Within r2SCAN on HSE06 geometries, a Pd_Si center in beta-Si₃N₄ (charge +1, spin 1/2, about Cs symmetry, nucleus: N with 2 Si at 1.75 Å and 1 Pd at 1.98 Å, 1.98 Å from the atom with the most spin) is found to have a ¹⁴N nuclear quadrupole coupling constant of 3.76 MHz and a Voronoi spin population of the atom of 0.142 electrons.
a bilayer of GaSe-type Ga2SSe (S-Ga-Ga-Se from the bottom) on SnS2 in AbC AbbA stacking (sites lettered from the bottom, anions in capitals, strained to a common lattice) was studied in HSE06 on r2SCAN+rVV10 geometries (remark: not checked against measurements), where its valence-band maximum (VBM) energy referenced to the upper vacuum level, at a fraction 0.21 of the path from Γ to K equals -6.374 eV, its layer-projected weight of the valence band maximum (VBM) on layer 1 from the bottom equals 8 %, its layer-projected weight of the valence band maximum (VBM) on layer 2 from the bottom equals 92 %, its E_CBM at M w.r.t. the vacuum above the top surface equals -4.731 eV, its CBM weight on layer 1 from the bottom equals 98 % and its CBM weight on layer 2 from the bottom equals 2 %.
An O atom (bonded to 2 Ga and 1 Zn; 3.39 Å from the defect) at an O vacancy holding two H (charge 0; as two H on metals; the missing O was bonded to 3 Ga; nearest metals Ga at 1.9 Å, Ga at 2.1 Å, Ga at 2.6 Å, Ga at 3.0 Å and Ga at 3.4 Å) in amorphous Ga-Zn oxide (Ga:Zn = 5:1) was studied in DFT (r2SCAN) (remark: not checked against measurements; a learned potential made the glass; with the core hole its sign may differ), where its initial-state O 1s core-level binding energy shift relative to the O average in the defect-free film equals 0.00 eV and its initial-state O 1s core-level binding energy shift relative to the same atom in the defect-free structure equals 0.02 eV.
Within r2SCAN+rVV10//rev-vdW-DF2, MoOCl₄* → MoOCl₃* + Cl* on Mo(321) with 7.2 × 10¹⁴ Cl atoms/cm² present beforehand (1.11 nm² cell) (remark: the same calculation in rev-vdW-DF2 missed its lab check on clean surfaces' barriers; the saddle has no imaginary mode on a rigid slab; the layer rearranges into a higher form than its reference, and a lower one may exist) is found to have a ΔETS relative to the clean surface (gas-phase reference for both) of 4.21 eV.
Within r2SCAN on HSE06 geometries, Co on Ti's site in rutile TiO2 (P42/mnm) (charge -2, spin 3/2, about D2h symmetry) is found to have a combined contribution of all cobalt atoms to the net spin magnetisation of 2.64 electrons, a combined contribution of all oxygen atoms to the net spin magnetisation of 0.26 electrons and a combined contribution of all titanium atoms to the net spin magnetisation of 0.10 electrons.
Within PBEsol ΔSCF on r2SCAN+rVV10 geometries, an F atom (in F5Mo; bonded to Mo; one of 3 alike) of reacted MoF6 (split into F5MoO (with O from the slab, on Zn) and F (on Zn)) on fluorinated wurtzite ZnO(10-10), with 11.9 F per nm² (coverage 0.75 per nm²) (remark: not checked against measurements; the surface is metastable, as it has a lower form; other products may be lower; less sure, as electrons probably drifted into a level that the hole pulls down) is found to have a F 1s core-electron binding energy shift (ΔCEBE) relative to F bound to Mo in an isolated MoF₆ molecule of -1.30 eV.
Within PBEsol + Kubo-Greenwood, the amorphous phase of Ni₆₀Al₁₅N₂₅ (melt-quenched, begun with parallel moments, atoms at rest, two spin channels in parallel) (remark: this method missed its lab check on glasses; spin mixing could raise it; some light atoms bonded to each other; a learned potential made the glass) is found to have a residual resistivity of 217 μΩ-cm.
An O atom (bonded to 2 Ga and 1 Zn; 3.05 Å from the defect) at an O vacancy (charge 0; the missing O was bonded to 2 Ga and 1 Zn; nearest metals Ga at 1.3 Å, Ga at 1.5 Å, Zn at 3.1 Å, Ga at 3.9 Å and In at 3.9 Å) in reduced-density amorphous InGaZnO₄ (ρ = 5.24 g cm⁻³) was studied in DFT (r2SCAN) (remark: not checked against measurements; a learned potential made the glass; with the core hole its sign may differ), where its initial-state O 1s core-level binding energy shift relative to the O average in the defect-free film equals -0.17 eV and its initial-state O 1s core-level binding energy shift relative to the same atom in the defect-free structure equals -0.15 eV.
Within RPBE on r2SCAN geometries, Ge migration by the interstitial mechanism in WSi2 (I4/mmm) (remark: not checked against measurements) is found to have an Em in the (001) plane of 2.08 eV and an activation energy for migration in three dimensions of 2.80 eV.
The C_O-La_Hf complex in baddeleyite-type HfO₂ (in its lowest form at each charge) was studied in hybrid DFT (HSE06) (remark: the supercell may bias an open shell's anisotropy; not checked against measurements), where its change in defect formation energy at -1.5% volumetric strain under hydrostatic deformation, charge state 0 equals 344 meV, its change in defect formation energy at +1.5% volumetric strain under hydrostatic deformation, charge state 0 equals -378 meV, its change in defect formation energy at +2% biaxial strain in the (001) plane for charge state 0 equals -518 meV, its ΔEf (q = 0) at -1% strain under uniaxial stress along [100] equals 62 meV and its ΔEf (q = 0) at +1% strain under uniaxial stress along [100] equals -76 meV.
Within LDA on r2SCAN+rVV10 geometries, (0001)-oriented wurtzite Al₀.₆₇Sc₀.₃₃N between short-circuited titanium-terminated TiN(111) electrodes (8 cation planes thick, ordered alloy with zigzag chains of the rarer cation, rock-salt TiN strained to fit the film, single domain, with Al in place of the metal of the electrode's first plane at its top interface, polarized toward the top interface) (remark: the same calculation in HSE06 missed its lab check; the electrode is strained by up to 5.6%) is found to have an electron barrier height for polarization directed away from the interface of 0.46 eV, a Φn (P pointing toward the interface) of 1.27 eV, a p-type Schottky barrier with polarisation pointing away from the interface of 2.38 eV and a p-type Schottky barrier with polarisation pointing towards the interface of 1.57 eV.
A Ti atom (bonded to 1 O at 1.97 Å and 5 N at 2.10 to 2.15 Å; 2.0 Å from the defect's centre; in the electrode's outer plane) at an O vacancy (2.0 Å into the amorphous ZrO2 from the electrode's outer plane) in a stack of TiN(001)/a-ZrO₂/TiN(001) stack with 5.2 extra O atoms per nm² was studied in DFT (r2SCAN) (remark: one small model of the interface; includes a wider rearrangement of the stack; atoms move off their sites; the defect has rebonded away from its first site), where its topological (Bader) charge of Ti in the ground state equals 2.03 e.
The {100}-microfaceted close-packed step (A step) on the (111) surface of Pt (Fm3̄m, cubic) (unreconstructed, one layer high, from the vicinal (112) surface with terraces 6.4 Å wide, for the Pt atom with 9 neighbours within 3.32 Å) was studied in DFT-PBEsol, where its displacement u⊥ from the bulk lattice site (normal to the vicinal plane, positive outwards) equals 0.02 Å, its mean bond strain with respect to the bulk crystal equals -0.8 % and its centroid of the occupied d-projected DOS with respect to EF equals -2.88 eV.
The reaction Mg* + 2 HCl(g) + DME(g) → Mg vacancy holding 2 H + MgCl2(DME)(g) (DME = 1,2-dimethoxyethane) at a top Mg atom (originally bonded to 5 O) on adsorbate-free MgO(100) (1.41 nm² cell) was studied in rev-vdW-DF2//r2SCAN+rVV10 (remark: not checked against measurements), where its energy change of the overall reaction per etched atom equals -0.65 eV.
a single Mn atom adsorbed on Cu(110) at a biaxial strain of −1.5% was studied in r2SCAN+rVV10 (remark: this method missed its lab check on metal adatoms), where its adatom adsorption energy, E_ads = E(slab+atom) − E(slab) − E(atom) equals -3.044 eV.
The reaction O-SiH(NMe2)2* + Me2NNH2 → O-SiH(NMe2)(NHNMe2)* + HNMe2 (co-reactant's ligand exchange; following O-H* + SiH(NMe2)3 → O-SiH(NMe2)2* + HNMe2; the grafted Si is bonded to one O of the surface) on α-cristobalite SiO2(101) with 4.9 single silanols per nm² (1.63 nm² cell) was studied in HSE06-D3(BJ)//r2SCAN+rVV10 (remark: not checked against measurements), where its initial-state adsorption energy ΔE_ads (negative if energetically favourable) equals -1.07 eV, its energy of the separated products relative to the separated reactants equals 0.00 eV, its overall reaction energy at the most favourable site found (isolated reactants → isolated products) equals -0.21 eV, its reaction energy ΔEr before product desorption, referenced to the separated reactants equals -0.71 eV and its energy of desorption of the volatile reaction product equals 0.71 eV.
The F_O-N_O complex in cubic Sc₂O₃ (Ia3̄, cubic) (charge -1, C1 symmetry, local vibrational mode: the only one, mainly a stretch of Sc-N) was studied in PBEsol at r2SCAN's lattice (remark: its lab check passed, but had no case like this; may lie within the host's longitudinal optical band), where its harmonic wavenumber ν̃ equals 710 cm^-1.
SiBrN(CH₃)₂ adspecies on the Si termination of Mo₅Si₃(110) was studied in r2SCAN+rVV10//rev-vdW-DF2 (remark: the same calculation in rev-vdW-DF2 missed its lab check), where its formation energy referenced to gas-phase CH₄, NH₃, SiH₄, HBr and H₂ equals -0.41 eV.
The Al_Si-V_O complex in zircon (ZrSiO₄) (in its lowest form at each charge) was studied in hybrid DFT (HSE06) (remark: the supercell may bias an open shell's anisotropy; not checked against measurements), where its sensitivity of the defect formation energy to biaxial tensile strain in the (001) plane, charge state +2, electron chemical potential at the VBM equals -89 meV/%, its strain derivative of the defect formation energy for uniaxial stress along [100] (tensile strain positive), charge state +2, EF at the VBM, minimum over defect orientations equals -64 meV/% and its formation energy change per unit tensile strain under [100] uniaxial stress, highest value over orientations, q = +2, EF at the valence band maximum equals -22 meV/%.
A surface O atom (bonded to O and 3 La; 2.3 Å below the adsorbate-free surface's top heavy atom; one of 2 alike) beside reacted H2O2 (split into 2 × OH (on La)) on pristine hexagonal La₂O₃(0001) (coverage 0.83 per nm²) was studied in HSE06 ΔSCF on r2SCAN+rVV10 geometries (remark: its lab check passed, but had no case like this; other products may be lower; a little less sure, as it converged slowly), where its BE(O 1s) relative to E_vac of the surface prior to adsorption (single-line experimental calibration) equals 536.16 eV.
Within hybrid DFT (HSE06), interstitial O near the interface of Al2O3 on Al0.25Ga0.75N(0001) (5.9 Å into the Al0.25Ga0.75N from interface 1, the Ga face, (0001), of Al0.25Ga0.75N against Al2O3, bonded to 1 Al + 3 Ga at charge +2, bonded to 1 Al + 2 Ga at charge -2) (remark: one site in one model; its depth differs with its charge; this method missed its lab check) is found to have a thermodynamic charge transition level ε(0/-2) referenced to the Al₀.₂₅Ga₀.₇₅N valence band maximum of 3.01 eV, a thermodynamic transition level (0/-2), energy below the conduction band edge of Al₀.₂₅Ga₀.₇₅N of 0.71 eV, an Et − Ev (0/-2), a-Al₂O₃ of 3.21 eV and an EC − Et (0/-2, a-Al₂O₃) of 2.23 eV.
Within DFT (r2SCAN), Si substituting for P at the Al core of a 30° Shockley partial in aluminum phosphide AlP (F4̄3m, cubic) (Burgers vector 1/6⟨112⟩, line along ⟨110⟩, glide plane (111), core structure: glide set, with its core atoms paired along the line, one defect per 15.5 Å of line) is found to have a nearest-neighbor distance of Si at the dislocation core, charge state +1 of 2.33 Å, a Löwdin charge on Si at the dislocation core in charge state +1 of -0.38 e, a distance from the dislocation core center to the most stable site, q = +1 of 2.0 Å and a percentage excess in Voronoi volume, in the pristine core, at its preferred site in charge state +1 of -0.1 %.
An Inᵢ center in zircon-type HfSiO₄ (in the lowest form on its migration path) was studied in DFT (r2SCAN) (remark: a rival form or path lies close; not checked against measurements), where its relaxation volume ΔV_rel of the +1 charge state, Fermi energy at the valence band edge equals 18.6 Å3 and its relaxation volume at charge +1, Fermi level at the bottom of the conduction band equals 22.6 Å3.
Within a collision-limit estimate on CCSD(T)//PBE0-D3(BJ), the gas-phase reaction [AlMeCl2]2 → 2 AlMeCl2 (remark: not checked against measurements) is found to have a common logarithm of an upper bound on the high-pressure-limit rate constant in s⁻¹ at 200 °C of 5.7, a common logarithm of an upper bound on the high-pressure-limit rate constant in s⁻¹ at 300 °C of 8.1 and a common logarithm of an upper bound on the high-pressure-limit rate constant in s⁻¹ at 400 °C of 9.8.